Calculated properties

Calculations on cubic Cs1 Rb1 Te1 (F-43m, No. 216) with LDA yield a computed lowest direct bandgap of 1.919 eV. Experiment gives unstrained MnP4 (monoclinic 8-layer (8L), C2/c) a band gap of 0.28 eV (single crystal, thermal gap, twice the resistivity activation energy, resistivity vs temperature). With DD-RSH-CAM, we obtain for 2-MnP4 (P-1) (+2% biaxial strain in the (010) plane) a computed lowest direct bandgap of 2.083 eV. With HSE06, we obtain for trigonal Br6 Cs1 Mg1 Sb1 (P312, No. 149) a computed lowest direct bandgap of 3.853 eV. Calculations on orthorhombic fluorine (F) (Fmmm, No. 69) (at p = 2 GPa) with RS-DDH yield a computed lowest direct bandgap of 10.03 eV.